First-principles data

Cs$_{5}$KS$_{6}$ in Amm2; PBEsol+D3 (remark: doubtful: it includes the strain energy of another functional's geometry); E$_{f}$ -1.08 eV per atom
Sr$_{2}$Ag$_{3}$ZnAl$_{4}$ in P$\bar{4}$m2; r2SCAN-L (remark: doubtful: it includes the strain energy of another functional's geometry); E$_{f}$ -0.24 eV per atom
Zr$_{4}$TiZn in P4/mmm; r2SCAN; E$_{f}$ -0.05 eV per atom
Ca$_{2}$Pd$_{3}$Sn$_{2}$ in R3m; r2SCAN+SOC (remark: doubtful: it includes the strain energy of another functional's geometry); E$_{f}$ -0.72 eV per atom
Sr$_{2}$N$_{2}$F in C2/c; PET-MAD-S 1.6 (machine-learned potential); E$_{f}$ -1.70 eV per atom
Hf3Zr2S4Se6 in Cm, sheet, 1 layer; r2SCAN+D3(BJ)+SOC (remark: doubtful: it includes the strain energy of another functional's geometry); E$_{f}$ -1.61 eV per atom
kagome-staircase Ni$_{3}$V$_{2}$O$_{8}$; PBEsol; E$_{f}$ -1.63 eV per atom
Mo2Sn3Te10 in C2/m; BLYP (remark: doubtful: it includes the strain energy of another functional's geometry); E$_{f}$ 0.10 eV per atom
BaPd5Au7 in Imm2; PBEsol; E$_{f}$ -0.22 eV per atom
YAlO$_{2}$S in P4mm; LDA (remark: doubtful: it includes the strain energy of another functional's geometry); E$_{f}$ -3.10 eV per atom
Hg$_{2}$MgCd$_{5}$Te$_{8}$ in Pm; PBEsol; E$_{f}$ -0.37 eV per atom
LaPd$_{2}$Ga$_{2}$ in P4/nmm; PBEsol; E$_{f}$ -0.84 eV per atom
RaCaScSbO$_{6}$ in F$\bar{4}$3m; r2SCAN; E$_{f}$ -2.87 eV per atom
BaRh$_{4}$Sn$_{6}$ in I$\bar{4}$2m; r2SCAN; E$_{f}$ -0.57 eV per atom
Y5PtS4 in I4/mmm; vdW-DF-cx (remark: doubtful: it includes the strain energy of another functional's geometry); E$_{f}$ -2.07 eV per atom
MgGa2Se4 in P-42m; r2SCAN; E$_{f}$ -0.92 eV per atom
BaSrSnS$_{4}$ in P2$_{1}$/m; WC (remark: doubtful: it includes the strain energy of another functional's geometry); E$_{f}$ -1.58 eV per atom
Ga$_{6}$PSb$_{5}$ in C2; LDA (remark: doubtful: it includes the strain energy of another functional's geometry); E$_{f}$ -0.17 eV per atom
PdAu$_{2}$Sn$_{2}$ in C2/c; HSE06 (remark: doubtful: it includes the strain energy of another functional's geometry); E$_{f}$ -0.24 eV per atom
Y2SnS in I41/amd; r2SCAN; E$_{f}$ -1.55 eV per atom
BaCuAs in P2$_{1}$3; r2SCAN; E$_{f}$ -0.85 eV per atom
Al2C in P63/mmc; PBEsol; E$_{f}$ 0.00 eV per atom
ZrPdGe in Pnma; GAM; E$_{f}$ -0.81 eV per atom
SbAsP6 in R3; r2SCAN; E$_{f}$ 0.09 eV per atom
Pd2Bi in Cmc21; r2SCAN+SOC (remark: doubtful: it includes the strain energy of another functional's geometry); E$_{f}$ -0.17 eV per atom
CoInAgCu2 in Cmcm; TM (remark: doubtful: it includes the strain energy of another functional's geometry); E$_{f}$ 0.11 eV per atom
HfZr2ZnO in Cmc21; HSE06; E$_{f}$ -1.23 eV per atom
Ta$_{4}$CN$_{3}$ in P$\bar{6}$m2; r2SCAN; E$_{f}$ -1.10 eV per atom
Ba$_{2}$CuN$_{2}$ in I4/mmm; SevenNet-l3i5 (machine-learned potential); E$_{f}$ -0.35 eV per atom
Ag$_{3}$AsSe$_{4}$ in Pmn2$_{1}$; PBEsol; E$_{f}$ -0.03 eV per atom
Ta$_{2}$MoZn$_{2}$ in P4/mbm; PET-OMAD-S (machine-learned potential); E$_{f}$ 0.08 eV per atom
Mo$_{3}$RuGe$_{4}$ in R3; PET-OMAD-S (machine-learned potential); E$_{f}$ -0.22 eV per atom